Simulation summary

Within ωB97M-V/SMD//B3LYP-D4, the first intermediate in the aqueous cleavage of the Si-C bond of Si(OH)3-C(SiH3)3 (a cluster model of SiC or SiCO) by HF (3 further explicit waters, etchant at 1 mol/L, associative path; at this point: adduct) is found to have a Si-C Wiberg bond order (bond to the leaving group) of 0.67, an intrinsic atomic orbital charge on the central Si of 1.82 e, an intrinsic atomic orbital charge on the leaving C of -1.45 e and a Si-F Wiberg bond order (new bond) of 0.45.